r²SCAN run on Ta vacancy transport along the (101̄3) twin in WC-structured TaN (remark: not checked against measurements) finished: defect segregation energy, E_seg, from the TaN bulk to the boundary (negative for attraction) = -1.29 eV